{"compound": "TiCl4 adsorbed on aminated monoclinic HfO2(001), with 3.8 bridging NH2 and 3.8 bridging OH per nm²", "system": "coverage 0.95 per nm², intact", "method": "r²SCAN+rVV10", "remark": "the surface is metastable, as it has a lower form", "shortest adsorbate–surface Cl–Hf distance [Å]": 2.84, "shortest adsorbate–surface Ti–O distance [Å]": 1.88, "shortest H-bond distance r(H···Cl), surface N-H donor [Å]": 2.35, "largest Δd(Ti-Cl) on adsorption [Å]": 0.218}